tetragonal copper dialuminide (I4/mcm), isolated 4.8 nm thick (110) slab, atomic layers: 45, termination: Al on both faces, as-cut spacing to next Al layer: 1.35 Å, temperature: 300 K, transport direction: [001]
functional: r²SCAN
remark: not checked against measurements
ballistic Landauer conductance per unit width at μ − E$_{F}$ = -0.2 eV: 49.8 G₀/nm
ballistic Landauer conductance per unit width at μ − E$_{F}$ = -0.1 eV: 51.5 G₀/nm
ballistic Landauer conductance per unit width at μ − E$_{F}$ = +0.1 eV: 53.2 G₀/nm
ballistic Landauer conductance per unit width at μ − E$_{F}$ = +0.2 eV: 52.6 G₀/nm

amorphous Ga-Zn oxide (Ga:Zn = 1:1), O atom (bonded to 1 Ga and 2 Zn; 3.98 Å from the defect) at an O vacancy (charge +2; the missing O was bonded to 2 Ga and 1 Zn; nearest metals Ga at 1.8 Å, Zn at 2.5 Å, Ga at 2.6 Å, Ga at 2.7 Å and Ga at 3.4 Å)
functional: LAK on r2SCAN geometries
remark: such values missed their lab check; a learned potential made the glass; includes a lasting rearrangement of the glass
¹⁷O quadrupole coupling constant (C_Q): -4.21 MHz

2×1-reconstructed clean Ge(001), reaction SiH2Cl2(g) → SiHCl2* + H* (dissociative adsorption; SiHCl2 goes to the Ge atom and H to the Ga atom) at the two atoms of one dimer (bare Ge and bare Ga), 2.56 nm² surface cell
functional: rev-vdW-DF2//r2SCAN+rVV10
remark: r2SCAN+rVV10 missed its lab check on barriers; a lower path may exist
ΔE‡ (from the adsorbed state): 0.80 eV
transition state energy with respect to the isolated reactants: 0.32 eV
E$_{a}$,rev: 1.20 eV
energetic span of the reaction path (largest rise from any state to a later one): 0.80 eV

amorphous-phase In$_{2}$O$_{3}$, reaction In-O + NH3 → In-NH2 + H-O of one molecule with one In-O bond, at one 2.21 Å bond picked for a low transition state, with the attacked In bonded to 5 O, and the leaving O to 4 In at angles of 86°, 94° and 146° to the bond, before the molecule comes
functional: r2SCAN+rVV10
remark: a learned potential made the glass
attacked-In Bader charge: 1.89 e
net Bader charge on the departing O: -1.27 e

OH-terminated α-Al$_{2}$O$_{3}$(0001) with 15.3 bridging OH nm⁻², band of the C-H stretch of CH bonded to two C and Ru (the higher in wavenumber of 2 such; one mode per cell) at the reacting site after the step Ru(chd)(CO)3 → Ru(chd)(CO)2* + CO (chd = 1,3-cyclohexadiene), cell area 1.4 nm²
functional: rev-vdW-DF2
remark: not checked against measurements; the product may have lower forms
integrated IR absorption intensity per cell, polarised along the surface normal: 0.4 km/mol

monoclinic ZrO2 (P21/c), N on O's site next to Y on Zr's site, charge +3, spin 1/2, on the O site with 3 Zr at a mean 2.09 Å, about C1 symmetry, nucleus: Zr with 7 O at 2.02 to 2.35 Å, 3.15 Å from the atom with the most spin
functional: PBEsol on HSE06 geometries
remark: the isotropic part is numerically unsure by about 3 MHz; the isotropic part lacks core polarization
isotropic hyperfine parameter a for zirconium-91: -17.0 MHz

Al at the Ir/TaN coincidence phase boundary, (111) plane of Ir against the N-terminated (0001) plane of WC-type TaN, areal solute density 1/1.02 nm⁻², commensurate 16:13 surface cells, θ = 13.9°, ε(TaN) = 2.7%, 2.7%
functional: PBEsol
remark: not checked against measurements; an idealized interface, with no sites tried inside the TaN
E$_{seg}$ at the most favorable segregation site, relative to a substitutional site in bulk Ir (negative if bound): -0.92 eV

gaseous B(OH), name: hydroxoboron
functional: binary-encounter-Bethe (BEB) theory on G0W0 levels//ωB97X-D3(BJ)
remark: not checked against measurements
Maxwellian-averaged ionization rate coefficient at an electron temperature of 2 eV: 1.4e-16 m³/s
Maxwellian-averaged ionization rate coefficient at an electron temperature of 3 eV: 9.8e-16 m³/s
Maxwellian-averaged ionization rate coefficient at an electron temperature of 5 eV: 5.7e-15 m³/s
Maxwellian-averaged ionization rate coefficient at an electron temperature of 10 eV: 2.8e-14 m³/s

a-HfO$_{2}$/a-InGaZnO$_{4}$ stack, O atom (bonded to 3 Hf at 2.09 to 2.22 Å and 1 Zn at 2.17 Å; 1.5 Å into the amorphous HfO2 from the interface) in a stack
functional: HSE06 ΔSCF
remark: atoms' shifts narrowly missed their lab check; one small model of the interface
O 1s XPS peak shift towards higher binding energy from the average position inside the amorphous HfO$_{2}$: 0.44 eV

dissociation of adsorbed MoCl$_{4}$ into adsorbed MoCl$_{3}$ and Cl on NH-precovered Mo(321) (12.6 NH per nm²), surface cell area 1.11 nm²
functional: rev-vdW-DF2
stretched Mo-Cl bond length in the TS geometry (bond breaking): 3.24 Å
transition-state imaginary-mode wavenumber with immobile slab atoms, sign dropped: 44 cm⁻¹
net charge on the adsorbate at the saddle point (Bader partitioning): -1.13 e
ΔE$_{ZPE}$‡ for the forward reaction: -0.01 eV

AlAs (space group F-43m) doped with 3.4×10²⁰ cm⁻³ Sn occupying 1.56% of the Al sublattice, periodic charge-neutral doping, pristine r2SCAN lattice constants
functional: r²SCAN
remark: not checked against measurements
mean lattice strain Δa/a on cell relaxation: 0.107 %
doping-induced linear strain coefficient β (ε = βN): 3.15 Å³
calculated change in E$_{g}$ due only to the lattice strain from the dopants: 0.005 eV

bare GaN(10-10), ordered monolayer of the thiol C10H5F17S (R-SH → RS* + H*, R = 1H,1H,2H,2H-perfluorodecyl, H* on a surface anion), 2.03 molecules per nm², 1 per cell
functional: BEEF-vdW on rev-vdW-DF2 geometries
remark: not checked against measurements
reaction energy per molecule relative to the uncoated surface and gas-phase molecules (negative = favorable): -3.25 eV

a-In–Ga–Zn–O with cation ratio In:Ga:Zn = 1:1:2, Zn atom (bonded to 4 O; 2.59 Å from the defect) at interstitial H (charge +1; as a hydroxyl; nearest metals Ga at 2.5 Å, Zn at 2.6 Å, Ga at 2.7 Å, In at 2.7 Å and In at 2.8 Å)
functional: HSE06 on r2SCAN geometries
remark: such values missed their lab check; a learned potential made the glass; includes a lasting rearrangement of the glass
zinc-67 quadrupolar coupling C_Q: -24.7 MHz

bulk PbF2 (Fm-3m), etch reaction PbF2(s) + HNMe2(g) → PbF(NMe2)(g) + HF(g)
functional: r2SCAN+rVV10
energy of the overall reaction per atom removed: 3.27 eV

a-In–Ga–Zn–O with cation ratio In:Ga:Zn = 3:2:1, O atom (neighbours Ga at 1.86 Å (which has 4 O), Zn at 2.10 Å (5 O), In at 2.13 Å (6 O), In at 2.44 Å (5 O)), defect-free quenched configuration #2, spectral broadening 1 eV, measured ZnO peak used as the energy calibration standard
functional: r2SCAN with half a core hole
remark: not checked against measurements; a learned potential made the glass
σ$_{peak}$ (O K-edge absorption, 1st of 3 peaks): 1.08 Mb
peak absorption cross section at the oxygen K edge (2nd peak out of 3): 0.87 Mb
maximum cross-section of the 3rd of 3 peaks in the O K-edge absorption spectrum: 1.10 Mb

a-In–Ga–Zn–O with cation ratio In:Ga:Zn = 3:1:1, O atom (bonded to 1 In and 3 Zn; 3.29 Å from the defect) at an O vacancy holding one H (charge -1; as H on metal; the missing O was bonded to 2 In and 2 Zn; nearest metals Zn at 1.8 Å, Zn at 1.9 Å, In at 2.1 Å, In at 2.6 Å and Zn at 3.7 Å)
functional: LAK on r2SCAN geometries
remark: such values missed their lab check; a learned potential made the glass; it may ionize in a larger cell; metals trap two of the electrons, and in HSE06 such forms are almost never as stable as charge +1
¹⁷O quadrupole coupling constant (C_Q): 1.08 MHz

clean cubic TaN(100) in a distorted geometry, Se atom (in HSe; bonded to H, and to 2 Ta of the surface) of reacted H2Se (split into HSe (on Ta) and H (on N)), adsorbed at an areal density of 0.65/nm²
functional: RPBE ΔSCF on r2SCAN+rVV10 geometries
remark: not checked against measurements; the thin slab distorts; the surface is metastable, as it has a lower form; the slab is probably too thin, so it may be 0.4 eV off; other products may be lower
E$_{B}$(Se 3d5/2) + Φ(adsorbate-free surface) − E$_{B}$(Se 3d5/2 of Se bonded to 2 H in gas-phase H$_{2}$Se): -4.42 eV

Ti substituting for Si at the Σ9 (221)[1-10] symmetric tilt grain boundary in fluorite CoSi2, 0.79 solute atoms per nm²
functional: LAK + Landauer transport
remark: the same calculation in r2SCAN missed its lab check on pure metals' clean boundaries; may not be converged
solute contribution to the specific grain boundary resistance: 0.63 fΩ m²
RA product: 2.69 fΩ m²
R̄: 68.4 %
Landauer G/A: 0.2545 ×10¹⁵ S/m²

CO adsorbed on AlN(0001), with OH on three in four of the top Al atoms and H2O on the rest, coverage 1.00 per nm², intact
functional: r2SCAN+rVV10
remark: the slab has an unscreened polarization field; the surface is metastable, as it has a lower form
sum of the net atomic Bader charges over the adsorbate: 0.00 e
ΔE$_{vac}$ on adsorption: -0.02 eV

2H-molybdenum disulfide (P6$_{3}$/mmc), nitrogen-rhenium pair (N$_{\mathrm{S}}$–Re$_{\mathrm{Mo}}$), 2H polytype, at the measured lattice, charge 0, atom: Mo with 1 N at 2.03 Å and 5 S at 2.41 to 2.42 Å, 2.0 Å from the defect
functional: PBEsol ΔSCF on r2SCAN geometries
remark: such values missed their lab check, which had only other elements
Mo 3d XPS chemical shift relative to the defect-free host: 0.10 eV

HCO on Si-terminated Mo$_{3}$Si(110) with 17.7 preadsorbed Si atoms per nm², surface cell area 1.35 nm²
functional: RPBE//rev-vdW-DF2
remark: the same calculation in rev-vdW-DF2 missed its lab check on clean surfaces; the surface itself rearranges; the search may have missed a lower arrangement of the layer
formation energy E$_{f}$ with respect to gaseous CH$_{4}$, H$_{2}$O and H$_{2}$: 1.84 eV
weakening of adsorption relative to the clean surface (positive if weaker): -0.34 eV

shorted metal-ferroelectric-metal structure of Pca2_1 Hf$_{0.5}$Zr$_{0.5}$O$_{2}$(001) with W(110) as top and bottom electrodes, 8 cation planes thick, ordered alloy, bcc W strained to fit the film, single domain, polarization counted from cubic fluorite, with Sn in place of all the outermost cations at its top interface, polarized away from the top interface
functional: RPBE on r2SCAN+rVV10 geometries
remark: not checked against measurements; an interface reacted
change in the top electron barrier on going from the stoichiometric to the off-stoichiometric interface: 0.76 eV

Ir(hfac)(CO)2 adsorbed on Ir(111) precovered with 15.5 Zn per nm², 1.61 nm² cell, hfac: hexafluoroacetylacetonate
functional: optB88-vdW//rev-vdW-DF2
remark: the same calculation in rev-vdW-DF2 missed its lab check on clean surfaces
E$_{ads}$ (negative if bound): -1.33 eV

a-In–Ga–Zn–O with cation ratio In:Ga:Zn = 2:1:3, O atom (bonded to 2 Ga and 1 Zn at 1.84 to 1.98 Å), no defects, quench #3
functional: LAK on r2SCAN geometries
remark: such values missed their lab check; a learned potential made the glass
¹⁷O quadrupole coupling constant (C_Q): 4.56 MHz